Calculated properties

Crystal, Symmetry, Theory, Remark, Formation energy referenced to the Immm phases of Na₄AgCl₃Br₂ and Li₄AgCl₃Br₂ [meV per atom]
orthorhombic AgBr₂Cl₃LiNa₃, Imm2, PBE0, doubtful: it includes the strain energy of another functional's geometry, 8.207